Crystal  System  Theory  Remark  Result
InAs (F-43m) with S on 6.25% of the As sites (1.1×10²¹ cm⁻³)  periodic array of neutral dopants, at the undoped r2SCAN+rVV10 lattice, no spin-orbit coupling  HSE06 on r²SCAN geometries  this method missed its lab check  computed Δ(EC − EV) of the pristine host with the same density n of jellium-compensated electrons -0.055 eV
R3m phase of InGaZnO₄ with lutetium impurities occupying 6.25% of the zinc lattice sites (7.7×10²⁰ per cm³)  crystal with Ga and Zn in separate layers, periodic array of neutral dopants, at the undoped r2SCAN lattice, no spin-orbit coupling  TASK on r²SCAN geometries  the same calculation in HSE06 missed its lab check  computed Δ(EC − EV) of the pristine host with the same density n of jellium-compensated electrons -0.023 eV; absorption-edge upshift ΔE (undoped host + jellium, same electron concentration n) 0.906 eV; conductivity effective mass of the undoped host with an equal electron concentration in jellium 0.399 mₑ; Drude plasma frequency of the pristine host with the same electron concentration and a uniform compensating background 1.63 eV
Ge:P (Fd-3m, [P] = 3.4×10²⁰ cm⁻³, 0.781% of Ge sites)  periodic array of neutral dopants, at the undoped r2SCAN lattice, no spin-orbit coupling, conduction band edge taken at L  DFT (r2SCAN)  the same calculation in HSE06 missed its lab check; the band edge that is followed isn't the host's outermost in this method  computed Δ(EC − EV) of the pristine host with the same density n of jellium-compensated electrons -0.003 eV
Si-substituted β-Ga₂O₃ (C2/m, Si on Ga sites, Si/(Si+Ga) = 8.33 at.%, 3.2×10²¹ cm⁻³)  periodic array of neutral dopants, site beside 4 O, at the undoped r2SCAN lattice, no spin-orbit coupling  DFT (r2SCAN)  the same calculation in HSE06 missed its lab check  computed Δ(EC − EV) of the pristine host with the same density n of jellium-compensated electrons -0.043 eV; absorption-edge upshift ΔE (undoped host + jellium, same electron concentration n) 1.880 eV; conductivity effective mass of the undoped host with an equal electron concentration in jellium 0.591 mₑ; Drude plasma frequency of the pristine host with the same electron concentration and a uniform compensating background 2.72 eV
InAs (F-43m) with a substitutional magnesium concentration of 1.1×10²¹ cm⁻³ (6.25% of the indium sublattice)  periodic array of neutral dopants, at the undoped r2SCAN+rVV10 lattice, no spin-orbit coupling  LAK on r²SCAN geometries  the same calculation in HSE06 missed its lab check  computed hole-induced band gap change in the pristine host (jellium model, equal carrier density) 0.009 eV; optical bandgap increase of the undoped host with as many holes in a homogeneous neutralizing background 0.541 eV; optical effective mass of the undoped host with the same number of holes in a jellium background 0.521 mₑ; ħω_p (unscreened, undoped host with jellium background, equal hole density) 1.72 eV
F-43m InAs host with carbon incorporated at 3.12% of the arsenic lattice positions (5.6×10²⁰ cm⁻³)  periodic array of neutral dopants, at the undoped r2SCAN+rVV10 lattice, no spin-orbit coupling  HSE06 on r²SCAN geometries  this method missed its lab check  computed hole-induced band gap change in the pristine host (jellium model, equal carrier density) -0.008 eV; optical bandgap increase of the undoped host with as many holes in a homogeneous neutralizing background 0.382 eV; optical effective mass of the undoped host with the same number of holes in a jellium background 0.449 mₑ; ħω_p (unscreened, undoped host with jellium background, equal hole density) 1.31 eV
β-Ga2O3 (C2/m) with Sn on 2.5% of the Ga sites (9.5×10²⁰ cm⁻³)  periodic array of neutral dopants, site beside 6 O, at the undoped r2SCAN lattice, no spin-orbit coupling  LAK on r²SCAN geometries  the same calculation in HSE06 missed its lab check  computed Δ(EC − EV) of the pristine host with the same density n of jellium-compensated electrons -0.005 eV; absorption-edge upshift ΔE (undoped host + jellium, same electron concentration n) 1.024 eV; conductivity effective mass of the undoped host with an equal electron concentration in jellium 0.427 mₑ; Drude plasma frequency of the pristine host with the same electron concentration and a uniform compensating background 1.75 eV
R3m phase of InGaZnO₄ with germanium impurities occupying 6.25% of the zinc lattice sites (7.7×10²⁰ per cm³)  crystal with Ga and Zn in separate layers, periodic array of neutral dopants, at the undoped r2SCAN lattice, no spin-orbit coupling  LAK on r²SCAN geometries  the same calculation in HSE06 missed its lab check  computed Δ(EC − EV) of the pristine host with the same density n of jellium-compensated electrons 0.020 eV; absorption-edge upshift ΔE (undoped host + jellium, same electron concentration n) 1.433 eV; conductivity effective mass of the undoped host with an equal electron concentration in jellium 0.496 mₑ; Drude plasma frequency of the pristine host with the same electron concentration and a uniform compensating background 2.06 eV
sulfur-doped P6₃mc GaN with 2.08% substitution on the nitrogen sublattice (9.2×10²⁰ dopant atoms/cm³)  periodic array of neutral dopants, at the undoped r2SCAN lattice, no spin-orbit coupling  TASK on r²SCAN geometries  the same calculation in HSE06 missed its lab check  computed Δ(EC − EV) of the pristine host with the same density n of jellium-compensated electrons -0.034 eV; absorption-edge upshift ΔE (undoped host + jellium, same electron concentration n) 1.285 eV; conductivity effective mass of the undoped host with an equal electron concentration in jellium 0.405 mₑ; Drude plasma frequency of the pristine host with the same electron concentration and a uniform compensating background 1.76 eV
R3m-phase InGaZnO₄ doped on the Zn site at W/(W + Zn) = 11.1 at.% (1.4×10²¹ W atoms/cm³)  crystal with Ga and Zn in separate layers, periodic array of neutral dopants, at the undoped r2SCAN lattice, site symmetry m, no spin-orbit coupling  HSE06 on r²SCAN geometries  this method missed its lab check  computed Δ(EC − EV) of the pristine host with the same density n of jellium-compensated electrons -0.200 eV; absorption-edge upshift ΔE (undoped host + jellium, same electron concentration n) 1.808 eV; conductivity effective mass of the undoped host with an equal electron concentration in jellium 0.593 mₑ; Drude plasma frequency of the pristine host with the same electron concentration and a uniform compensating background 2.52 eV
R3m-phase InGaZnO₄ doped on the Ga site at Ta/(Ta + Ga) = 11.1 at.% (1.4×10²¹ Ta atoms/cm³)  crystal with Ga and Zn in separate layers, periodic array of neutral dopants, at the undoped r2SCAN lattice, no spin-orbit coupling  LAK on r²SCAN geometries  the same calculation in HSE06 missed its lab check  computed Δ(EC − EV) of the pristine host with the same density n of jellium-compensated electrons 0.033 eV; absorption-edge upshift ΔE (undoped host + jellium, same electron concentration n) 1.894 eV; conductivity effective mass of the undoped host with an equal electron concentration in jellium 0.623 mₑ; Drude plasma frequency of the pristine host with the same electron concentration and a uniform compensating background 2.46 eV
heavily phosphorus-doped germanium (Fd-3m, 3.12% of sites substituted, 1.4×10²¹ cm⁻³)  periodic array of neutral dopants, at the undoped r2SCAN lattice, no spin-orbit coupling, conduction band edge taken at L  HSE06 on r²SCAN geometries  this method missed its lab check; the band edge that is followed isn't the host's outermost in this method  computed Δ(EC − EV) of the pristine host with the same density n of jellium-compensated electrons -0.025 eV
ZnO (P63mc) with Ge on 1.39% of the Zn sites (5.9×10²⁰ cm⁻³)  periodic array of neutral dopants, at the undoped r2SCAN lattice, no spin-orbit coupling  TASK on r²SCAN geometries  the same calculation in HSE06 missed its lab check  computed Δ(EC − EV) of the pristine host with the same density n of jellium-compensated electrons -0.061 eV; absorption-edge upshift ΔE (undoped host + jellium, same electron concentration n) 1.230 eV; conductivity effective mass of the undoped host with an equal electron concentration in jellium 0.458 mₑ; Drude plasma frequency of the pristine host with the same electron concentration and a uniform compensating background 1.88 eV
4H-SiC:N (P63mc, 0.781% of C sites, [N] = 3.8×10²⁰ cm⁻³)  periodic array of neutral dopants, site beside 4 Si (hexagonal), at the undoped r2SCAN lattice, site symmetry 3m, no spin-orbit coupling  DFT (r2SCAN)  the same calculation in HSE06 missed its lab check; another form is close in energy, and other methods may prefer it  computed Δ(EC − EV) of the pristine host with the same density n of jellium-compensated electrons -0.003 eV; conductivity effective mass of the undoped host with an equal electron concentration in jellium 0.407 mₑ; Drude plasma frequency of the pristine host with the same electron concentration and a uniform compensating background 1.13 eV
heavily gallium-doped 3C-SiC (F-43m) with 1.56% silicon-site substitution (7.6×10²⁰ cm⁻³)  periodic array of neutral dopants, at the undoped r2SCAN lattice, no spin-orbit coupling  DFT (r2SCAN)  the same calculation in HSE06 missed its lab check  computed hole-induced band gap change in the pristine host (jellium model, equal carrier density) 0.019 eV; optical effective mass of the undoped host with the same number of holes in a jellium background 0.690 mₑ; ħω_p (unscreened, undoped host with jellium background, equal hole density) 1.23 eV
Si (Fd-3m) with Te on 1.56% of the Si sites (7.7×10²⁰ cm⁻³)  periodic array of neutral dopants, at the undoped r2SCAN lattice, no spin-orbit coupling  DFT (r2SCAN)  the same calculation in HSE06 missed its lab check  computed Δ(EC − EV) of the pristine host with the same density n of jellium-compensated electrons -0.016 eV; conductivity effective mass of the undoped host with an equal electron concentration in jellium 0.368 mₑ; Drude plasma frequency of the pristine host with the same electron concentration and a uniform compensating background 2.41 eV